Computed values

## Ta (Im-3m), free-standing 1.97 nm diameter [111] nanowire, 48 atoms per repeat
RPBE on rescaled r2SCAN geometries results
largest atomic moment, m_max: 0.00 Bohr magnetons

## NbAs (I41md), free-standing 1.73 nm thick (100) film, 10 atomic layers
r2SCAN results
remark: magnetic here, unlike the bulk, perhaps spuriously; functionals differ widely on its moments
largest atomic moment, m_max: 0.56 Bohr magnetons
lowest site magnetic moment (largest moment taken as positive): -0.20 Bohr magnetons
net magnetic moment per 40-atom cell (sum of atomic moments): 0.84 Bohr magnetons